| Formula | System | Functional | Remark | Result |
|---|---|---|---|---|
| MoN(PF3) adsorbed on Mo/N-terminated β-Mo2N(001) | - | rev-vdW-DF2 | this method missed its lab check | formation energy (reference states: Mo(s), HF(g), PH3(g), NH3(g), H2(g)) -1.58 eV |
| adsorbed CH3CH(CH3)NCCH3 on Al-terminated θ-CuAl2(001) | - | RPBE//rev-vdW-DF2 | the same calculation in rev-vdW-DF2 missed its lab check | reaction energy to form it from the gases CH4, NH3 and H2 5.03 eV |
| one added water molecule (whole or as two hydroxyls) in amorphous InGaZnO4 | at a site beside a void where it rests at charge 0 as two hydroxyls, with O bonded to Zn at 2.09 Å, In at 2.16 Å, In at 2.56 Å, and O bonded to In at 2.16 Å, In at 2.18 Å, Fermi level at the conduction band minimum, against water vapour | DD-PBE0 | a learned potential made the glass; not checked against measurements, and a related check on crystals missed; without dispersion; one site in one model | charged-state formation energy (q = 0) -0.67 eV |
| MoCp(CO) adsorbed on Mo(110) | - | optB88-vdW//rev-vdW-DF2 | the same calculation in rev-vdW-DF2 missed its lab check; close to its periodic image, so may depend on the cell's size | formation energy (reference phases: Mo(s), CH4(g), H2O(g), H2(g)) 4.95 eV |
| O_i in a-In-Ga-Zn-O (In:Ga:Zn = 5:1:3) | at a site where it rests at charge 0 as a peroxide ion, with O bonded to Ga at 2.03 Å, Zn at 2.14 Å, In at 2.37 Å, and O bonded to Zn at 2.13 Å, Zn at 2.21 Å, In at 2.31 Å, Fermi level at the conduction band minimum, against ½O2 | DD-PBE0 | a learned potential made the glass; not checked against measurements, and a related check on crystals missed; one site in one model | charged-state formation energy (q = 0) 0.64 eV; charged-state formation energy (q = -2) -1.27 eV |
| interstitial F in amorphous In-Zn oxide (In:Zn = 1:3) | at a site where it rests at charge -1 as a fluoride ion, with F bonded to Zn at 2.04 Å, In at 2.31 Å, Zn at 2.36 Å, Fermi level at the conduction band minimum, against ½F2 | HISS | a learned potential made the glass; not checked against measurements; one site in one model | charged-state formation energy (q = -1) -3.51 eV |
| Hf(NH2)Cl4(ads) on HfN(100) with Hf/N termination | - | rev-vdW-DF2 | this method missed its lab check; the program warned about an electronic state | formation energy (reference phases: Hf(s), HCl(g), NH3(g), H2(g)) -11.25 eV |
| molecular O2 at an interstitial site in a-In-Zn-O (In:Zn atomic ratio 1:1) | at a site beside a void where it rests at charge 0 as a triplet O2 molecule, with O bonded to In at 2.39 Å, and O bonded to In at 2.64 Å, Fermi level at the conduction band minimum, against O2 gas | r2SCAN | a learned potential made the glass; not checked against measurements, and a related check on crystals missed; without dispersion; one site in one model | charged-state formation energy (q = 0) 1.06 eV; charged-state formation energy (q = -1) 0.63 eV; charged-state formation energy (q = -2) 0.49 eV |
| Al(N(CH3)2)(C2H5)* on Al-terminated Al3Ti(110) | - | RPBE//rev-vdW-DF2 | the same calculation in rev-vdW-DF2 missed its lab check | formation energy (reference phases: Al(s), CH4(g), NH3(g), H2(g)) 2.86 eV |
| SiSiSi* on Ru(0001) | - | RPBE//rev-vdW-DF2 | the same calculation in rev-vdW-DF2 missed its lab check; an adsorbate's atoms are at most weakly bonded to each other; some starts fell apart, so it may be short-lived | E_f (vs. SiH4(g), H2(g)) -2.47 eV |
| fluorine incorporated in place of oxygen in an amorphous In-Ga-O network (In-to-Ga ratio of 1 to 1) | O site, originally CN = 4 with r(O–Ga) = 1.98, 2.04 Å and r(O–In) = 2.16, 2.54 Å, E_C − E_F = 0, w.r.t. ½F2 and ½O2 | HSE06 | a learned potential made the glass; not checked against measurements; one site in one model | charged-state formation energy (q = +1) -0.76 eV; charged-state formation energy (q = -1) 0.85 eV |
| O_i in a-In-Ga-Zn-O (In:Ga:Zn = 1:4:1) | at a site where it rests at charge 0 as a peroxide ion, with O bonded to Ga at 1.90 Å, Zn at 2.00 Å, and O bonded to Ga at 2.00 Å, Ga at 2.18 Å, Fermi level at the conduction band minimum, against ½O2 | r2SCAN | a learned potential made the glass; not checked against measurements, and a related check on crystals missed; one site in one model | charged-state formation energy (q = 0) 1.05 eV; charged-state formation energy (q = -2) -1.91 eV |
| nitrogen substituting for oxygen in amorphous indium gallium zinc oxide (In:Ga:Zn = 1:3:2) | where the host O had bonds of 1.87 Å to Ga and 2.07 and 2.07 Å to In, Fermi level at the bottom of the conduction band, with respect to 1/2 N2 and 1/2 O2 | HSE06 | a learned potential made the glass; not checked against measurements, and a related check on crystals missed; a single hole may be bound too weakly; one site in one model | charged-state formation energy (q = 0) 4.62 eV |
| CH3N adsorbed on Ni-terminated δ-Ni2Si(100) (axes b < a < c) | - | optB88-vdW//rev-vdW-DF2 | the same calculation in rev-vdW-DF2 missed its lab check | reaction energy to form it from the gases CH4, NH3 and H2 0.76 eV |
| oxygen interstitial defect in a-In-Zn-O, In/Zn = 5/1 | at a site where it rests at charge 0 as a peroxide ion, with O bonded to In at 2.11 Å, In at 2.27 Å, and O bonded to Zn at 2.15 Å, In at 2.23 Å, In at 2.23 Å, Fermi level at the conduction band minimum, against ½O2 | HISS | a learned potential made the glass; not checked against measurements, and a related check on crystals missed; one site in one model | charged-state formation energy (q = 0) 0.21 eV; charged-state formation energy (q = -2) -1.17 eV |
| SiFI adsorbed on Ni/Si-terminated NiSi(111) | - | RPBE//rev-vdW-DF2 | the same calculation in rev-vdW-DF2 missed its lab check; the surface itself rearranges; an adsorbate has partly split | E_f (vs. HF(g), SiH4(g), HI(g), H2(g)) -2.11 eV |